Computed values

crystal; system; method; remark; energy relative to AcBbA BaAcB stacking [meV per unit cell]; d_int (distance between the layers' facing atomic planes) [Å]
bilayer of α-In2Se3-type Al2Se3 (fourfold side down) on α-In2Se3-type Al2Se3 (fourfold side up) midway between AcBbA BaAcB and AcBbA CbBaC stacking; stacking written from the bottom layer up, anion sites capitalized; LDA; not checked against measurements; 12.28; 3.325